Within DFT-r2SCAN, MnFe3B4 (Pm) is found to have a magnetization M of 1.08 μB per atom.
Cu<sub>2</sub>ZnSnO<sub>4</sub> (Pbcn) was studied in r2SCAN+rVV10, where its magnetization M equals 0.00 μB per atom.
Within DFT-r2SCAN, HfV<sub>2</sub>Co (P2<sub>1</sub>/m) is found to have a magnetization M of 0.00 μB per atom.
Within DFT-r2SCAN, Mn2Ge (P63/mmc) is found to have a magnetization M of 0.00 μB per atom.
Within r2SCAN+rVV10, MgSiO<sub>2</sub>(CO<sub>3</sub>) (P2<sub>1</sub>) is found to have a magnetization M of 0.00 μB per atom.
Pb<sub>2</sub>S (P6<sub>3</sub>/mmc) was studied in r2SCAN+rVV10, where its magnetization M equals 0.00 μB per atom.
(H<sub>3</sub>O)Mn(HSO<sub>4</sub>)(O<sub>2</sub>)(SO<sub>4</sub>)·4H<sub>2</sub>O (P-1) was studied in r2SCAN+U+rVV10, where its magnetization M equals 0.00 μB per atom.
MoAgSi<sub>2</sub> (C2/m) was studied in DFT-r2SCAN, where its magnetization M equals 0.00 μB per atom.
Within r2SCAN+rVV10, FeTe (I-4m2) (remark: the magnetic order is undecided) is found to have a magnetization M of 0.00 μB per atom.
RuV2O5 (Cc) was studied in r2SCAN+U, where its magnetization M equals 0.25 μB per atom.
Within r2SCAN+rVV10, CaSn(CO<sub>3</sub>)<sub>2</sub> (P2<sub>1</sub>/c) is found to have a magnetization M of 0.00 μB per atom.
Mo<sub>4</sub>Fe<sub>3</sub>Si<sub>5</sub> (Amm2) was studied in DFT-r2SCAN, where its magnetization M equals 0.00 μB per atom.
HfMo<sub>2</sub>Mn (C2) was studied in DFT-r2SCAN, where its magnetization M equals 0.00 μB per atom.
Within r2SCAN+rVV10, HgP<sub>2</sub> (P-3m1) is found to have a magnetization M of 0.00 μB per atom.
Within DFT-r2SCAN, Y3Fe2Si3 (Cmcm) is found to have a magnetization M of 0.00 μB per atom.
HgMnTe (P4/nmm) was studied in r2SCAN+rVV10, where its magnetization M equals 0.00 μB per atom.
Within DFT-r2SCAN, MnFe5B3 (C2/m) is found to have a magnetization M of 1.59 μB per atom.
Sc<sub>3</sub>ZrN (P6<sub>3</sub>/mmc) was studied in DFT-r2SCAN (remark: the magnetic order is undecided), where its magnetization M equals 0.33 μB per atom.
Within optB86b-vdW, TiAg2 (P6/mmm) is found to have a magnetization M of 0.00 μB per atom.
Within DFT-r2SCAN, Zr<sub>2</sub>Ge<sub>3</sub> (Immm) is found to have a magnetization M of 0.00 μB per atom.
Co<sub>3</sub>MnTa<sub>4</sub>Te<sub>8</sub> (P3m1) was studied in r2SCAN+rVV10 (remark: the magnetic order is undecided), where its magnetization M equals 0.00 μB per atom.
Within r2SCAN+rVV10, YBiIn<sub>2</sub>O<sub>6</sub> (P2<sub>1</sub>/m) is found to have a magnetization M of 0.00 μB per atom.
CaNi4O6 (Cmcm) was studied in r2SCAN+U, where its magnetization M equals 0.55 μB per atom.
Within r2SCAN+rVV10, Zn3O2Te (P21) is found to have a magnetization M of 0.00 μB per atom.
Within r2SCAN+rVV10, PtZrIrS5 (Pm) is found to have a magnetization M of 0.00 μB per atom.
Na<sub>2</sub>SnOsO<sub>6</sub> (P-1) was studied in DFT-r2SCAN, where its magnetization M equals 0.00 μB per atom.
Within DFT-r2SCAN, ScPdB (Cmmm) is found to have a magnetization M of 0.00 μB per atom.
Within r2SCAN+rVV10, In2GeS5 (Fddd) is found to have a magnetization M of 0.00 μB per atom.
PdGa<sub>2</sub>Se<sub>4</sub> (P4<sub>2</sub>/mnm) was studied in r2SCAN+rVV10, where its magnetization M equals 0.00 μB per atom.
Within DFT-r2SCAN, NaAgCuAuS<sub>2</sub> (Cc) is found to have a magnetization M of 0.00 μB per atom.
Within r2SCAN+rVV10, CuHgPCl (P2/m) is found to have a magnetization M of 0.00 μB per atom.
CsPO<sub>3</sub> (I-4) was studied in r2SCAN0, where its magnetization M equals 0.00 μB per atom.